LiMgAuS2 in Pccm was studied in r2SCAN, where its energy of formation equals -1.09 eV per atom.
Within r2SCAN, SrAu2O4 in #88 is found to have an energy of formation of -1.25 eV per atom.
Au12Zn3Al in #123 was studied in r2SCAN, where its energy of formation equals -0.13 eV per atom.
Within r2SCAN, CsV3O8 in #11 is found to have an energy of formation of -2.54 eV per atom.
Within r2SCAN+rVV10, C16H14N4NiO6S4 in #2 is found to have an energy of formation of -0.22 eV per atom.
V3MnRh6 in #11 was studied in r2SCAN, where its energy of formation equals -0.41 eV per atom.
Within r2SCAN, SrPdGa2 in #63 is found to have an energy of formation of -0.67 eV per atom.
Within r2SCAN, Co2NiAl4 in #166 is found to have an energy of formation of -0.47 eV per atom.
Within r2SCAN+rVV10, NaGdPo2 in #166 is found to have an energy of formation of -1.27 eV per atom.
Within r2SCAN, Y2ScZn3 in #123 is found to have an energy of formation of -0.38 eV per atom.
Within r2SCAN, Sr6Rh2Pd in #162 is found to have an energy of formation of -0.24 eV per atom.
Sc2NbRu3 in Cmmm was studied in r2SCAN, where its energy of formation equals -0.62 eV per atom.
Within r2SCAN+rVV10, RbAgHfTeSe2 in #11 is found to have an energy of formation of -1.16 eV per atom.
Within r2SCAN, YCu2Zn3 in #191 is found to have an energy of formation of -0.34 eV per atom.
SnV3O8 in #1 was studied in r2SCAN+U, where its energy of formation equals -2.31 eV per atom.
Within r2SCAN, Ca11Mn2N10 in #8 is found to have an energy of formation of -0.95 eV per atom.
BiMnIn2S6 in #2 was studied in r2SCAN, where its energy of formation equals -0.64 eV per atom.
LiBaAgS2 in #67 was studied in r2SCAN, where its energy of formation equals -1.42 eV per atom.
Within r2SCAN, CaAuGaAl in #12 is found to have an energy of formation of -0.63 eV per atom.
CsMgCo2Br8 in #2 was studied in r2SCAN+U+rVV10, where its energy of formation equals -1.04 eV per atom.
Tl2PaCl6 in #14 was studied in r2SCAN+rVV10, where its energy of formation equals -1.84 eV per atom.
Ag4B9Se9 in #2 was studied in r2SCAN, where its energy of formation equals -0.22 eV per atom.
Within r2SCAN, Mg2Ni3Ge in #166 is found to have an energy of formation of -0.35 eV per atom.
La3PdSi3 in C2/m was studied in r2SCAN, where its energy of formation equals -0.89 eV per atom.